ordered Hf0.625Ti0.375C (space group P1, No. 1), neutral Ti on the Hf site (site 3 of 5), 48-atom simulation cell / HSE06 hybrid DFT / average DOS within approximately ±0.4 eV of the Fermi level 0.105 states/eV per atom
LuCuSi(11-20) surface (space group P63/mmc, No. 194), 8.1 Å thick layer / optB88-vdW (remark: doubtful) / average DOS within approximately ±0.2 eV of the Fermi level 0.337 states/eV per atom
TiCu2 (space group P63/mmc), (10-10) surface, 8.3 Å film / PET-OMat-S (machine-learned potential) / surface energy 1.67 J/m²
MgTiNi(100) surface (space group P4/nmm, No. 129), 6.0 Å thick layer / r2SCAN meta-GGA / mean nearest-neighbour (NN) spacing 2.508 Å / z_max − z_min of the slab's atomic positions 4.660 Å / shortest interatomic contact 2.372 Å
RaTe (space group Fm-3m, No. 225) / HSEsol+SOC / calculated band gap 2.07 eV
Y2OsNiSi3Ge (space group Pm, No. 6) / r2SCAN meta-GGA / cell parameter a 4.086 Å / b 4.033 Å / c-axis lattice parameter 8.710 Å / D_calc 6.945 g cm⁻³ / mean nearest-neighbour (NN) spacing 2.501 Å / average distance between Ge and its 3 nearest neighbours 2.403 Å
LaYRuCu(110) surface (space group F-43m, No. 216), 9.8 Å thick layer / r2SCAN+SOC / work function φ 2.90 eV
CaZn11 (space group I41/amd, No. 141) / HSE06 hybrid DFT / formation energy from the elements -0.17 eV/atom
rhombohedral beta-CuCNS, Ni dopant on a Cu site, substituted fraction x = 1/8 / r2SCAN meta-GGA / energy of substitution 0.50 eV
ordered Cd0.8Hg0.2S0.8Se0.2(11-20) surface (space group R3m, No. 160), 4.2 Å thick layer / r2SCAN meta-GGA / CBM depth below vacuum 3.86 eV
ordered In0.5Ga0.5BAs2(010) surface (space group P1, No. 1), 5.5 Å thick layer / r2SCAN+rVV10 (remark: doubtful: it includes the strain energy of another functional's geometry) / surface energy 0.84 J/m²
FePd3Cu (space group Cmcm), (010) surface, 8.9 Å film / DFT (PBEsol) / work function φ 5.01 eV